the reaction HCHO* → HCO* + H* on Rh(111) precovered with 1.3 hfac per nm², 1.57 nm² cell, hfac: hexafluoroacetylacetonate
functional: RPBE//rev-vdW-DF2
remark: the clean surface's cell may differ in width
TS energy shift, covered minus clean surface, gas-referenced: 0.01 eV

molybdenum mononitride (MoN) (Pnma), rhenium diffusing by the vacancy mechanism, replacing molybdenum, paired with a molybdenum vacancy, axes b < c < a, rich limits from the pure elements or spontaneous vacancy formation, competing compounds not considered
functional: PBEsol on r²SCAN geometries
remark: the same calculation in r2SCAN missed its lab check; the perfect host can distort, which makes this less sure; diffusion in real samples may be far faster
Q with thermal equilibrium vacancies (Mo-rich limit): 3.95 eV
Q with thermal equilibrium vacancies (N-rich limit): 2.88 eV

carbon-doped oxide (SiCOH) with one CH3 for every three Si (amorphous Si30C10O55H30 model), reaction Si-CH3 + H2S → Si-SH + CH4 of one molecule with one Si-CH3 bond, scission of one 1.84 Å bond chosen for its low-energy product, with 3 O and 1 C around the attacked silicon and 3 H and 1 Si around the leaving carbon, whose other bonds lie 110°, 111° and 112° from it
functional: r²SCAN on r²SCAN+rVV10 geometries
remark: barely checked against measurements; the glass is a bond-switching model; probably about 0.2 eV too low, to judge by coupled cluster on molecules
transition-state energy relative to the gas-phase molecule and pristine glass: 2.48 eV
activation energy relative to the molecule's lowest-energy state next to the bond: 2.70 eV

platinum dialuminide (PtAl2) (Fm-3m), CaF2-type, under uniaxial tensile stress along [110]
functional: DFT (r2SCAN)
remark: past the first instability in r2SCAN
lateral strain ε_lat normal to the plane containing the load axis and [001] at 17.5% longitudinal tensile strain: -3.3 %

zinc-blende GaAs (F-43m), Ga on As's site, net spin 3 μB at charge +1 and 2 μB at charge 0
functional: DD-r²SCAN
remark: the spin is unsure
transition level ε(+/0) measured from the VBM: 0.09 eV
donor ionization energy (+/0): 1.26 eV

amorphous In-Zn-O with In:Zn = 1:3, O atom (of a hydroxyl; neighbours Zn at 2.04 Å (which has 4 O), Zn at 2.07 Å (4 O), In at 2.31 Å (6 O); H at 1.005 Å; 1.01 Å from the defect) at interstitial H (charge +1; as a hydroxyl; nearest metals Zn at 2.2 Å, Zn at 2.5 Å, In at 2.7 Å, In at 2.8 Å and Zn at 2.8 Å), 1 eV smearing, energy calibration from the experimental ZnO peak position
functional: LAK with a full core hole on r²SCAN geometries
remark: such values missed their lab check; a learned potential made the glass
O K-edge onset energy (σ = 0.25 Mb): 533.29 eV
centroid energy of the O K-edge absorption spectrum between 528 and 548 eV: 539.36 eV
photon energy at the only peak of the oxygen K-edge X-ray absorption spectrum: 539.3 eV

NF3 on hydroxylated monoclinic HfO2(001) with 7.6 bridging OH per nm², intact molecule, surface coverage 0.95 nm^-2
functional: r²SCAN+rVV10
remark: at best metastable, as a reacted form is lower in r2SCAN+rVV10
surface distortion energy: 0.03 eV
adsorbate contribution to the deformation energy: 0.01 eV
interaction energy of adsorbate and substrate frozen in their adsorbed geometries: -0.45 eV
E_ads,nl (nonlocal dispersion part of the adsorption energy): -0.23 eV
zero-point energy change upon adsorption (ΔZPE): 0.04 eV
highest harmonic ν̃ of the adsorbate: 1061 1/cm

alpha-cristobalite SiO2 (101) surface carrying 4.9 × 10¹⁴ single silanols/cm², band of the Si-O stretch of OH bonded to Si (mixed with the bend of OH bonded to Si; motion of the slab's own bonds; one mode per cell) at the reacting site before the step Hf-O-H* + Hf(NMe2)4 → Hf-O-Hf(NMe2)3* + HNMe2 (earlier: HfCl4 binds at O-H and loses Cl as HCl, then H2O replaces the grafted group's Cl with OH, releasing HCl (three times)), cell area 1.6 nm²
functional: r²SCAN+rVV10
remark: such values missed their lab check in r2SCAN+rVV10
harmonic frequency: 934 1/cm